We ran HSE06 on tetragonal Cd2Ba3As2F4 (I4/mmm) (remark: or more) and found that its HSE06 hole effective mass along the heaviest direction is 50 m0.

We ran HSE06 on Sr5Cd3Sb3F7 (P3) (remark: or more) and found that its HSE06 hole effective mass along the heaviest direction is 50 m0.